Simulation summary

Crystal & System & Theory & Logarithmic mean energy of the phonons that couple [meV] \\
\hline
white tin (elemental tin) & mu star: 0.09 & PBEsol & 7.7 \\